Calculated properties

compound & symmetry & functional & remark & magnetic moment per atom [Bohr magnetons per atom] \\
\hline
Rb$_2$HI & R$\bar{3}$m & r2SCAN+rVV10 & - & 0.00 \\
Ba$_3$Sr$_6$Mg$_6$Cu$_6$As$_4$P$_8$ & C2/m & HSE06 hybrid DFT & - & 0.00 \\
ScZr3C3Cl2 & P3m1 & r2SCAN meta-GGA & - & 0.00 \\
orthorhombic TbCoO$_3$ & - & r2SCAN+U & 4f moments left out & 0.00 \\
Li$_2$CdCl$_4$ & Fd$\bar{3}$m & r2SCAN+rVV10 & - & 0.00 \\
CaCdBe(SO$_4$)F$_4$ & Amm2 & r2SCAN meta-GGA & - & 0.00 \\
MoN & Pnma & r2SCAN meta-GGA & - & 0.00 \\
Ca$_7$AgZn$_8$O$_{16}$ & Pm & r2SCANh & - & 0.00 \\
Mg$_2$Ru$_4$Al$_3$ & I4/mmm & r2SCAN meta-GGA & - & 0.00 \\
Li$_4$CdZnIn$_4$Se$_4$S$_6$ & Pmc2$_1$ & r2SCAN+rVV10 & - & 0.00 \\
Ca3LaHf4O12 & Pm & r2SCAN meta-GGA & - & 0.00 \\
Zr3TiO8 & I-42m & r2SCAN meta-GGA & - & 0.00 \\